DFT results

Compound, Symmetry, System, observed, Functional, Remark, Result
Pd5 Ti3, P4/mmm, pressurized to 10 GPa, -, MEAM (force field), -, volume 14.4 Å³/atom
Ge8 Mg3 O20 Zn1, Pm, -, -, LDA, doubtful: it includes the strain energy of another functional's geometry, formation energy -2.16 eV/atom
S2 Y1, P42/mnm, -, -, r2SCAN, -, density of states within about 0.2 eV of the Fermi level 1.237 states/eV per atom
Mg2 Ti5, C2/m, under uniaxial strain of +0.75% in the [010] direction, -, MS0, -, density of states within about 0.2 eV of the Fermi level 1.247 states/eV per atom
As1 Ga1 In1 P1, Pmm2, (001) in-plane biaxial strain of +0.8%, -, PBEsol, -, computed smallest direct gap 0.257 eV
Pd, Im-3m, -, "Pd (Fm-3m): band gap 0 eV (a metal, no gap)", WC, -, computed band gap 0.00 eV
Cs1 Hg1 Rb1 Te1, P4/nmm, -, -, HSE06, -, computed band gap 2.55 eV
TiIrCu4, F-43m, -1.2% biaxial strain in the (001) plane, -, PBEsol, -, volume 12.1 Å³/atom
LuCrO4, C2/c, on the lattice of LuMoO4, -, PBEsol+DMFT, -, largest lasting moment of a d shell in the paramagnet 0.985 μB; largest instantaneous moment of a d shell 1.824 μB; mass enhancement of the quasiparticles 2.524
Hg6 S5 Se1, P31m, -, -, HSE06, -, computed smallest direct gap 0.331 eV
Br6 In1 Sc1, Fm-3m, -, -, DD-r²SCANH, -, computed smallest direct gap 2.790 eV
H6 Sr2 Zn1, P-3m1, -, -, SevenNet-0 (machine-learned potential), -, formation energy -0.38 eV/atom
Ge1 Rh8, I4/mmm, (110) in-plane biaxial strain of -1.5%, -, r2SCAN, -, volume 13.6 Å³/atom
C1 Co1 Ga1 Mo1, P63mc, -, -, PET-OMat-S (machine-learned potential), -, lowest optical phonon at the zone centre (negative if imaginary) 70.73 cm⁻¹
Cd2 Mg2 S3 Se1, Cmm2, -, -, HSE06, -, computed band gap 2.87 eV
Co1 Ir1 Ni1 Si6, P3m1, -, -, r2SCAN, -, density 6.522 g/cm³; mean distance to the nearest neighbour 2.313 Å; lattice constant a 3.848 Å; lattice constant c 9.499 Å; mean distance from the Ir site to its 8 nearest neighbours 2.432 Å
Fe3 Mn1, P4/mmm, -, -, MACE-MPA-0 (machine-learned potential), -, volume 11.5 Å³/atom
Co1 Ni4 Pd1 Pt2 Si4, Amm2, (001) in-plane biaxial strain of -0.5%, -, r2SCAN, -, longest distance from Pt to its first shell of neighbours 2.971 Å; strain normal to the (001) plane 0.453 %
Eu1 Ni1 Sn3, I4mm, -, -, PBEsol, -, volume 23.2 Å³/atom
Fe1 Mn2 Ni1 O6, R3, at the lattice parameters of FeNiTi2O6, -, vdW-DF-C09, -, density of states within about 0.2 eV of the Fermi level 0.612 states/eV per atom; spin polarisation near the Fermi level -99.07 %; largest spin moment on one atom 3.785 μB
Fe4 Hf1 Zr1, F-43m, under uniaxial strain of -2% in the [001] direction, -, GAM, -, magnetic moment 1.21 μB/atom
Co3 Ge1 Te4, I-42m, ferromagnetic, -, LDA, -, magnetic moment 0.71 μB/atom
double perovskite Ca2CoTeO6, -, ferromagnetic, -, r2SCAN, doubtful, electron effective mass 4.33 m_e
GdCo2Ge2, I4/mmm, -, -, PBEsol+U, not the ground state, computed band gap 0.00 eV